With rev-vdW-DF2, we obtain for an ordered monolayer of the thiol C4H10S (R-SH → RS* + ½ H2, R = butyl) on bare Cu(111) (4.55 molecules per nm², 1 per cell) (remark: not checked against measurements; without the metal adatoms that real thiolates bind) a reaction energy per molecule (from the uncoated surface and the gas, negative if favourable) of -1.37 eV and a reaction energy per area (from the uncoated surface and the gas, negative if favourable) of -6.3 eV/nm².